First-principles data

Task: estimate the revPBE+D3(BJ) result for an In_Sn center in a sheet of SnO (In doping level: 5.56%) (remark: doubtful: the average over energy may be far from the value at the Fermi level itself, and can even change the other way).
Answer: density of states within about 0.4 eV of the Fermi level 0.084 states/eV per atom

Q: What does PBEsol give for an Ag_Pd center in cubic Laves phase SrPd2 (1/16 substitution)?
A: The density of states within about 0.4 eV of the Fermi level is 0.450 states/eV per atom.